formula	symmetry	system	theory	remark	result
GeS$_{2}$	Fdd2	(010) slab, 9.4 Å thick film	hybrid DFT (HSE06)	-	ionization potential 7.00 eV
Ta2SnO6	C2/m	(010) surface, 3.8 Å film	HISS	-	ionization potential 6.64 eV
Co8Ni2Pt	C2/m	-	r2SCAN+rVV10	doubtful: it includes the strain energy of another functional's geometry	formation energy per atom -0.03 eV/atom
ZrMnIn$_{3}$	P2/m	-	PET-OMat-S (machine-learned potential)	not the ground state	average volume per atom 21.2 A^3/atom
Cu$_{2}$GaAlTe$_{4}$	I$\bar{4}$2m	substitutional cadmium impurity at the copper site, 1 out of 8	DFT (r2SCAN)	-	a 6.135 Å; lattice constant c 12.01 Å; ⟨d⟩ from the doped site to its 4 NNs 2.796 Å; change in cell volume per atom 3.160 %
Ru2AlSi	P4/mmm	Ir substituting for Ru, 1 in 16	DFT-LDA	doubtful: it includes the strain energy of another functional's geometry	substitution energy E$_{sub}$ -0.55 eV
BaGdO$_{3}$	R$\bar{3}$c	-	MACE-MPA-0 (machine-learned potential)	-	lowest zone-centre optic mode frequency (negative when imaginary) -25.73 cm-1
Co$_{2}$NiAgAl$_{4}$	Cmmm	neutral aluminum on the nickel site, 32-atom supercell	hybrid DFT (HSE06)	-	mean density of states in a window of roughly ±0.4 eV centred on E$_{F}$ 0.309 states/eV per atom